Calculated properties

* Zn3STe2 (space group P3m1), (11-20) surface, 6.2 Å film: rSCAN (remark: doubtful: it includes the strain energy of another functional's geometry) γ_surf 0.3 J/m²
* ZrPtGe (space group F-43m), (110)-oriented surface, film thickness 6.5 Å: PET-OMat-S (machine-learned potential) γ_surf 1.7 J/m²
* CsPbBr3 (space group I4/mcm), (100)-oriented surface, film thickness 7.9 Å: PBE (remark: doubtful: it includes the strain energy of another functional's geometry) γ_surf 0.1 J/m²
* ZrN (space group P6_3/mmc), (10-10)-oriented surface, film thickness 5.5 Å: PET-OMAD-S (machine-learned potential) γ_surf 2.1 J/m²
* SnGeSb2Te5 (space group Cm), (010)-oriented surface, film thickness 12.4 Å: PET-OMat-S (machine-learned potential) γ_surf 0.1 J/m²
* Ni3Pd (space group Pmmn), (100)-oriented surface, film thickness 6.3 Å: SevenNet-l3i5 (machine-learned potential) γ_surf 1.6 J/m²
* FeSnAs (space group Pmn2_1), (100)-oriented surface, film thickness 6.0 Å: PBEsol (remark: doubtful) γ_surf 1.3 J/m²
* CoZnTe2 (space group P-3m1), (10-10)-oriented surface, film thickness 10.9 Å: SevenNet-l3i5 (machine-learned potential) γ_surf 0.3 J/m²
* wurtzite InP (space group P63mc), (10-10) surface, 3.6 Å film: PBE (remark: doubtful: it includes the strain energy of another functional's geometry) γ_surf 0.4 J/m² [observed: InP (F-43m): surface energy 0.86 J/m² ((110) face, fracture surface energy)]
* rock-salt ScSb, (001)-oriented surface, film thickness 17.6 Å: PBE+rVV10L (remark: doubtful: it includes the strain energy of another functional's geometry) γ_surf 0.7 J/m²
* ordered Sn0.5Ge0.5S0.5Se0.5 (space group R3m), (11-20)-oriented surface, film thickness 6.0 Å: PET-MAD-S 1.6 (machine-learned potential) γ_surf 0.4 J/m²
* Co3Ru (space group P6_3/mmc), (0001)-oriented surface, film thickness 8.0 Å: PBEsol γ_surf 2.7 J/m²